Computed values

CuCeSrO4 in I4mm, tetragonal, at a pressure of 5 GPa
functional: PBE
volumetric change: -3.918 %

CrVNd2O6 in P4/mmm, tetragonal, at a pressure of 8 GPa
functional: PBE
volumetric change: -3.645 %

Ge2SbGaTe5 in P3m1, at 1 GPa
functional: rev-vdW-DF2
volumetric change: -2.405 %

NbBiBa2O6 in P4/mmm, tetragonal, at a pressure of 6 GPa
functional: PBEsol
volumetric change: -4.181 %

BaZrO2Cl2 in P4mm, at 16 GPa
functional: PBEsol
volumetric change: -16.94 %

In2PAs in P-4m2, at 2 GPa
functional: PBE
volumetric change: -3.506 %

ordered WS0.75SeTe0.25 in P3m1, trigonal, at a pressure of 2 GPa
functional: r2SCAN+D3(BJ)
volumetric change: -3.708 %

Sn2AsI in R-3m, rhombohedral, at a pressure of 1.5 GPa
functional: LDA
volumetric change: -2.943 %

Sc2GaAlO6 in R3, at 2.5 GPa
functional: PBEsol
volumetric change: -1.311 %

Ni13Y3B2 in P6/mmm, hexagonal, at a pressure of 1.5 GPa
functional: PBEsol
volumetric change: -0.864 %

CuPt-ordered In0.5Ga0.5Sb in R3m, rhombohedral, at a pressure of 3 GPa
functional: PBE
volumetric change: -6.102 %

ordered Ga0.4Al0.6P in I-4m2, tetragonal, at a pressure of 3 GPa
functional: PBE
volumetric change: -3.406 %

ordered In0.5Ga0.5P0.5Sb0.5 in P3m1, trigonal, at a pressure of 6 GPa
functional: PBEsol
volumetric change: -8.107 %

Ru3FeNi4 in R-3m, rhombohedral, at a pressure of 7.5 GPa
functional: PBE
volumetric change: -3.116 %

WMoO5 in I4mm, tetragonal, at a pressure of 15 GPa
functional: PBE
volumetric change: -12.69 %

Nb3Hf3C4 in P3m1, trigonal, at a pressure of 7.5 GPa
functional: r2SCAN
volumetric change: -3.871 %

Ti2PbSrO6 in P4/mmm, tetragonal, at a pressure of 12 GPa
functional: r2SCAN
volumetric change: -5.413 %

Hf4CN3 in I4/mmm, tetragonal, at a pressure of 4 GPa
functional: r2SCAN
volumetric change: -1.386 %

10H-ZnS in P63mc, hexagonal, at a pressure of 3 GPa
functional: PBE
volumetric change: -3.881 %

SnSi4C3Ge2 in R3m, rhombohedral, at a pressure of 3 GPa
functional: PBEsol
volumetric change: -2.492 %

Ge4TeSe3 in R3m, at 8 GPa
functional: PBEsol
volumetric change: -11.28 %

Ge3Sn2C3 in P3m1, trigonal, at a pressure of 2 GPa
functional: rev-vdW-DF2
volumetric change: -2.848 %

V2OTeI2 in P4mm, tetragonal, at a pressure of 8 GPa
functional: r2SCAN+rVV10
volumetric change: -12.54 %

ordered Si0.5Sn0.5 in P63mc, hexagonal, at a pressure of 4 GPa
functional: PBEsol
volumetric change: -5.497 %